First-principles data

Calculations on 33R-silicon carbide (R3m) (-1.5% uniaxial strain along [11-20]) with PBEsol yield a directionally averaged hole effective mass (harmonic mean) of 0.699 m₀, an E_strain of 3.503 meV per atom and a uniaxial stress (+ tensile, − compressive) of -7.237 GPa. Experiment gives unstrained SiC (6H, P63mc) a hole mass of 1 m_e.
Calculations on Pb2ZrO6 (C222) with PBE yield an enthalpy of formation of -1.39 eV per atom.
Calculations on VNbO4 (P-421m) with LAK yield a net magnetic moment μ of 0.33 μB/atom.
With PET-OMAD-S (machine-learned potential), we obtain for Al2Zr4CN (P-3m1) an elastic stiffness c44 of 89.71 GPa.